DFT results

| compound | space group | case | method | remark | ΔE_f [eV per atom] |
|---|---|---|---|---|---|
| SnHfO₄ | P2₁/m | P21/m chemical order, 60% hetero-pairs | LAK | doubtful: it includes the strain energy of another functional's geometry | -2.9 |
| CsLuHf2O6 | Pmm2 | - | GGA-PBE | doubtful: it includes the strain energy of another functional's geometry | -3.2 |
| Mn2RuCoGe2 | P-6m2 | - | GGA-PBEsol | - | -0.1 |
| YGaO₃ | R3̄c | - | revPBE | doubtful: it includes the strain energy of another functional's geometry | -2.5 |
| SnGeSiSe₆ | Cc | - | RPBE | doubtful: it includes the strain energy of another functional's geometry | -0.2 |
| Hf₂LuNaO₆ | Pmm2 | - | DFT-LDA | doubtful: it includes the strain energy of another functional's geometry | -3.4 |
| Hf2TiO6 | I4/mmm | - | SevenNet-0 (machine-learned potential) | - | -3.3 |
| Ca6SiGeO2 | Imm2 | - | GGA-PBE | - | -1.5 |